DFT results

[DFT (r2SCAN)] Mn4CuS8 (F-43m, #216), (001) face, 13.8 Å thick layer (remark: not the ground state): surface energy = 0.37 J/m²
[DFT-PBEsol] TiV3 (Cmcm), (001) surface, 8.4 Å film: surface energy = 2.34 J/m²